Computed values

α-Ti [P63/mmc], Mn on Ti's site next to a vacancy of Ti, in the lowest form on its migration path by GGA-PBEsol => local magnetic moment on the solute atom 2.7 μ_B, defect-induced magnetic moment change ΔM 2.8 μ_B